Simulation summary

r2SCAN+rVV10 gives the reaction MoO2(acac)2 → C10H13MoO6* + H* (by C-H scission; MoO2(acac)2 = bis(acetylacetonato)dioxomolybdenum) at a full inhibitor layer of (dimethylamino)trimethylsilane (bound by SiMe3(NMe2) → SiC5H14N* + ½ H2; 2.0 per nm²) on bare (110) face of tungsten (1.48 nm² cell) (remark: not checked against measurements) a transition-state level, with the zero of energy at the separated reactants of 0.14 eV, an E_TS − E_IS, with the adsorbed state as initial state (IS) of 2.79 eV, a ΔE_TS, inhibited minus uninhibited surface, each at its best site of 6.44 eV and an adsorbed-product state energy with respect to the isolated reactants of -0.67 eV.
ωB97M-V//r2SCAN+rVV10 predicts that the reaction O-H* + MoO2(acac)2 → O-MoO2(acac)* + Hacac (MoO2(acac)2 = bis(acetylacetonato)dioxomolybdenum) at a full inhibitor layer of acetic acid (bound by AcOH + OH* → C2H3O2* + H2O; 5.4 per nm²) on amorphous Al2O3 with 7.2 OH per nm² (1.11 nm² cell) (remark: not checked against measurements; one patch of a glass that a learned potential made; the inhibitors move aside, over an unknown barrier; the reference layer relaxed to a lower form; the slab has a lower form) has a transition-state level, with the zero of energy at the separated reactants of 1.65 eV, an adsorbed-product state energy with respect to the isolated reactants of 0.88 eV and an overall reaction energy, separated reactants to separated products of 0.49 eV.
rev-vdW-DF2//r2SCAN+rVV10 gives the reaction [C2H5O]* + Ru(EtCp)(dmpd) → dmpd* + [C2H5O]Ru(EtCp) (Ru(EtCp)(dmpd) = (2,4-dimethylpentadienyl)(ethylcyclopentadienyl)ruthenium) at a full inhibitor layer of ethanol (bound by EtOH → C2H5O* + ½ H2; 5.7 per nm²), less one molecule per cell, on bare Ru(0001) (1.57 nm² cell) (remark: not checked against measurements; from a constrained structure, not a true saddle) a transition-state level, with the zero of energy at the separated reactants of 3.04 eV and an E_TS − E_IS, with the adsorbed state as initial state (IS) of 3.57 eV.
rev-vdW-DF2//r2SCAN+rVV10 gives the reaction ZnEt2 → ZnEt* + Et* (ZnEt2 = diethylzinc) at a full inhibitor layer of aniline (bound by aniline → C6H6N* + ½ H2; 4.5 per nm²) on clean (100)-oriented TiN surface (1.78 nm² cell) (remark: not checked against measurements) a transition-state level, with the zero of energy at the separated reactants of 1.76 eV, an E_TS − E_IS, with the adsorbed state as initial state (IS) of 2.14 eV, a ΔE_TS, inhibited minus uninhibited surface, each at its best site of 1.48 eV and an adsorbed-product state energy with respect to the isolated reactants of 1.70 eV.